Calculated properties

DFT-HSE06 run on BaSrAs2 (#187), using the BaCaAs2 cell parameters finished: theoretical band gap = 0.58 eV
DFT-HSE06 run on Mg2HgZnSe4 (R3m) finished: theoretical band gap = 1.47 eV
DFT-HSE06 run on RuNiCu2Al4 (#47) finished: theoretical band gap = 0.00 eV
HISS run on Cs5AuCl4 (#139), using the Cs5AuBr4 cell parameters finished: theoretical band gap = 3.29 eV
DFT-HSE06 run on AlB3N4 (#6), -1% strain applied along the [001] axis finished: theoretical band gap = 4.26 eV
DFT-PBEsol run on K2Na2SiCN4 (#8) finished: theoretical band gap = 1.12 eV
r²SCAN+D4 run on KAgO2 (C2/c) finished: theoretical band gap = 1.57 eV
DFT-HSE06 run on FrAu3Se2 (C2/m) finished: theoretical band gap = 2.44 eV
DFT-HSE06 run on La4N2S3 (#15) finished: theoretical band gap = 2.59 eV
SOGGA run on TiW (#74) finished: theoretical band gap = 0.00 eV
DFT (LDA) run on dicobalt boride (#140), under biaxial strain of +1.6% in the (001) plane, other dimensions fixed finished: theoretical band gap = 0.00 eV; vs expt.: unstrained Co2B (I4/mcm): band gap 0 eV (a metal, no gap)
HISS run on CV2 (#164), +1.2% strain applied along the [11-20] axis finished: theoretical band gap = 0.00 eV; vs expt.: unstrained VC0.5 (alloy, orthorhombic, Pbcn): band gap 0 eV (a metal, no gap)